Formula  Case  Method  Remark  Result
the reaction SiCl3N(C(CH3)(NCH3))(CH3)* → SiCl2N(C(CH3)(NCH3))(CH3)* + Cl* on Ni-terminated δ-Ni2Si(100) (axes b < a < c)  -  harmonic transition-state theory on RPBE//rev-vdW-DF2  DFT didn't follow the whole path  lg(k_rev/s⁻¹) at 300 °C, site-normalised, unit coverages -5.8; log10 of the reactive sticking coefficient at 300 °C -16.3
reaction Mo((CH3)3CNH)(NH2)* → Mo((CH3)3CNH2)(NH)* on Mo/N-terminated β-Mo2N(001)  -  harmonic transition-state theory on optB88-vdW//rev-vdW-DF2  the same calculation in rev-vdW-DF2 missed its lab check on barriers  common logarithm of the rate constant of the back reaction in s⁻¹ at 300 °C 4.1
elementary step cyclo[C(CH2CH3)(O)CHCHCHCH]* + O* -> cyclo[C(CH2CH3)(O)CHCCHCH]* + OH* on the Rh(211) surface  -  harmonic transition-state theory on RPBE//rev-vdW-DF2  -  lg(k_rev/s⁻¹) at 300 °C, site-normalised, unit coverages 8.2
reaction Al(C2H5)3* + CuCl* → Al(C2H5)3Cl* + Cu* on the Al-terminated θ-CuAl2(001) surface  -  harmonic transition-state theory on RPBE//rev-vdW-DF2  the surface itself rearranges; further bonds break past the saddle  lg(k_rev/s⁻¹) at 300 °C, site-normalised, unit coverages 6.2
reaction Ru(dmbd)(CO)3* + O* → Ru(CO)3* + CH3C(CH2)C(CH2)(CH3)O* on Ru(0001)  dmbd: 2,3-dimethylbutadiene  harmonic transition-state theory on rev-vdW-DF2  this method missed its lab check on barriers; only an estimate, as no saddle converged  lg(k_rev/s⁻¹) at 300 °C, site-normalised, unit coverages 1.4
*WO2Cl2 + *Al → *WO2Cl + *AlCl on W(110)  -  harmonic transition-state theory on rev-vdW-DF2  this method missed its lab check on barriers; the barrier may be too low, as DFT didn't follow the whole path  lg(k_rev/s⁻¹) at 300 °C, site-normalised, unit coverages 5.7
elementary step *BO → *B + *O on the Al/Sc-terminated (111) surface of Al3Sc  -  harmonic transition-state theory on r²SCAN+rVV10//rev-vdW-DF2  the same calculation in rev-vdW-DF2 missed its lab check on barriers; the surface itself rearranges; an adsorbed atom has sunk below the surface; the saddle has no imaginary mode on a rigid slab  lg(k_rev/s⁻¹) at 300 °C, site-normalised, unit coverages -0.2
AlH(CH3)Cl* dissociation to AlH(CH3)* + Cl* on the RhAl(110) surface exposing both Al and Rh  -  harmonic transition-state theory on r²SCAN+rVV10//rev-vdW-DF2  the same calculation in rev-vdW-DF2 missed its lab check on barriers; a bond is so stretched that an adsorbate may be little more than its pieces  lg(k_rev/s⁻¹) at 300 °C, site-normalised, unit coverages 11.6
*C2H4 → *CH2CH + *H on Ir(111) predosed with carbon to 3.9 atoms nm⁻²  1.03 nm² cell  harmonic transition-state theory on optB88-vdW//rev-vdW-DF2  the same calculation in rev-vdW-DF2 missed its lab check on clean surfaces' barriers; the layer rearranges into a lower form than its reference; the search may have missed a lower arrangement of the layer  lg(k_rev/s⁻¹) at 300 °C, site-normalised, unit coverages 9.4
decomposition of adsorbed SiIN(CH3)2 to adsorbed SiN(CH3)2 and adsorbed I on the silicon-terminated (10-11) face of hexagonal MoSi2  -  harmonic transition-state theory on optB88-vdW//rev-vdW-DF2  the same calculation in rev-vdW-DF2 missed its lab check on barriers; the surface itself rearranges; the saddle has no imaginary mode on a rigid slab  lg(k_rev/s⁻¹) at 300 °C, site-normalised, unit coverages 4.2
the reaction Al(CH3)3F* → Al(CH3)2F* + CH3* on Mo(321)  -  harmonic transition-state theory on optB88-vdW//rev-vdW-DF2  the same calculation in rev-vdW-DF2 missed its lab check on barriers; the barrier may be far too high, as the path may not begin at the reactant's lowest pose; the path may not begin at the reactant's pose  lg(k_rev/s⁻¹) at 300 °C, site-normalised, unit coverages 0.3
formation of SiCl2N(C(CH3)(NCH(CH3)2))(CH(CH3)2)* and Cl* from SiCl3N(C(CH3)(NCH(CH3)2))(CH(CH3)2)* on the CoSi2(111) surface terminated by Si atoms  -  harmonic transition-state theory on optB88-vdW//rev-vdW-DF2  the same calculation in rev-vdW-DF2 missed its lab check on barriers  lg(k_rev/s⁻¹) at 300 °C, site-normalised, unit coverages -8.0; log10 of the reactive sticking coefficient at 300 °C -11.1
the reaction CH2C* → CH2* + C* on Al/Co-terminated CoAl(110)  -  harmonic transition-state theory on RPBE//rev-vdW-DF2  a lower minimum than the products' lies just after the saddle  lg(k_rev/s⁻¹) at 300 °C, site-normalised, unit coverages 1.3
dissociation of adsorbed N(CH3)2 to adsorbed CH3NCH2 and H on Sc/Si-terminated ScSi(010) (unit cell with c < a < b)  -  harmonic transition-state theory on r²SCAN+rVV10//rev-vdW-DF2  the same calculation in rev-vdW-DF2 missed its lab check on barriers; the program warned about an electronic state  lg(k_rev/s⁻¹) at 300 °C, site-normalised, unit coverages 5.8
the reaction Ni(tmeda)Cl2* + AlCl3* → Ni(tmeda)Cl* + AlCl4* on Al/Ni-terminated NiAl(110)  tmeda: tetramethylethylenediamine  harmonic transition-state theory on optB88-vdW//rev-vdW-DF2  the same calculation in rev-vdW-DF2 missed its lab check on barriers; the path may rise further; only an estimate, as no saddle converged; further bonds break past the saddle  lg(k_rev/s⁻¹) at 300 °C, site-normalised, unit coverages 3.9
the reaction SiH4* → SiH3* + H* on Ni/Si-terminated NiSi(010) (axes b < a < c)  -  harmonic transition-state theory on r²SCAN+rVV10//rev-vdW-DF2  the same calculation in rev-vdW-DF2 missed its lab check on barriers; a pose with a barely broken bond is lower  lg(k_rev/s⁻¹) at 300 °C, site-normalised, unit coverages 5.9